optB86b-vdW run on MoZrS₄ (Cm, No. 8) finished: atomic volume = 19.5 Å³/atom
HSE06 run on RuNb₂ (P3̄m1, No. 164), at 2 GPa finished: atomic volume = 16.0 Å³/atom
PBEsol run on Hf₂Ge (I4/mcm, No. 140), +1% uniaxial strain along [110] finished: atomic volume = 18.9 Å³/atom
PBEsol run on orthorhombic lanthanum yttriate (Pnma, No. 62), -1.2% biaxial strain in the (001) plane finished: atomic volume = 14.7 Å³/atom
HSE03 run on Ti₂Hf₂CN₃ (P3̄m1, No. 164) finished: atomic volume = 10.7 Å³/atom
rMS-RPBEl run on GaCuRhTi (F4̄3m, No. 216), +1.2% biaxial strain in the (111) plane finished: atomic volume = 14.1 Å³/atom
SevenNet-l3i5 (machine-learned potential) run on Zn₃Pt₂Sr (P6/mmm, No. 191) finished: atomic volume = 19.1 Å³/atom
mBEEF run on GaTa₆Sb (Pm3̄, No. 200) finished: atomic volume = 17.2 Å³/atom
SevenNet-0 (machine-learned potential) run on TiScS (P4/nmm, No. 129) finished: atomic volume = 17.9 Å³/atom
MACE-MPA-0+D3(BJ) (machine-learned potential) run on strontium aluminum niobate (I4/m, No. 87), -1.2% uniaxial strain along [110] finished: atomic volume = 11.9 Å³/atom
PET-OMat-S (machine-learned potential) run on Ca2MgNAs (P4/mmm) finished: atomic volume = 19.5 Å³/atom
LDA run on ZnCoRuTa (F4̄3m, No. 216) finished: atomic volume = 13.1 Å³/atom